Computed values

CaV₂O₆ (001) [#15], 11.1-Å-thick slab; HSE12; ionization potential 8.3 eV
Y₄N₂Te₃ (010) [#12], 4.0-Å-thick slab; AM05; ionization potential 5.3 eV
WMo₃Se₄Te₄ [#8], atomically thin sheet, 3-layer; r2SCAN+D3(BJ)-ATM (remark: doubtful); ionization potential 5.7 eV
CaPtH₄ (001) [#71], 10.2-Å-thick slab; r2SCAN+rVV10+SOC; ionization potential 6.2 eV
Ca₃Ga₂O₆ (101) [#139], 11.1-Å-thick slab; DFT-HSE06; ionization potential 6.1 eV
BiNbO₄ (010) [#15], 11.2-Å-thick slab; MS1; ionization potential 7.5 eV
Sn₃Ge₂Si (010) [#8], hydrogen-terminated film, 4.3 Å thick; DFT-PBEsol; ionization potential 4.9 eV
KHfO₃ (110) [#15], 7.7-Å-thick slab; DFT-HSE06; ionization potential 5.3 eV
Ca₂Ti₂SnO₈ (110) [#12], 10.5-Å-thick slab; DFT-HSE06; ionization potential 7.1 eV
CuTa₂O₆ (100) [#2], 3.6-Å-thick slab; DFT-HSE06 (remark: not the ground state); ionization potential 7.4 eV
CaMgP₂Se₆, neutral antisite Mg on the Se sublattice in a sheet, 30 atoms/cell; DFT-r2SCAN (remark: doubtful); ionization potential 5.8 eV
Ag₂CdGeSe₂Te₂ (110) [#42], 6.1-Å-thick slab; DFT-HSE06; ionization potential 5.7 eV
α-Rb₂Te (110) [#62], 9.4-Å-thick slab; DFT-r2SCAN; ionization potential 3.2 eV; vs experiment: Rb2Te (phase not stated): ionisation energy 3.7 eV (photoemission threshold)
Rb2PdP2 [Cmcm], (100) surface, 6.5 Å film; DFT-r2SCAN; ionization potential 1.2 eV
Mo₂SSe₃, atomically thin sheet; HISS+SOC (remark: doubtful); ionization potential 6.1 eV
Hg₃SSe₂ (010) [#9], 6.4-Å-thick slab; DFT (LDA); ionization potential 5.5 eV